Simulation summary

## Rb<sub>2</sub>CaMgSb<sub>2</sub> (space group P-4m2), -1% uniaxial strain along [001]
r2SCAN results
ΔE vs. the undeformed cell: 0.328 meV atom⁻¹
uniaxial tensile stress (negative in compression): -0.268 GPa

## K<sub>2</sub>Cu<sub>2</sub>CrTe<sub>4</sub> (space group C2/m)
HSE06 results
theoretical band-gap energy: 0.00 eV

## C<sub>20</sub>H<sub>12</sub>N<sub>4</sub>NiS<sub>8</sub> (space group P-1), at 1 GPa
HSE06+D3(BJ) results
net spin moment: 0.04 Bohr magnetons per atom

## Pd<sub>2</sub>AgCu<sub>2</sub>In (space group P3m1), on the lattice of Ni2AgCu2In
PBEsol results
mean NN distance: 2.536 Å
avg. 1NN shell distance (Pd site): 2.694 Å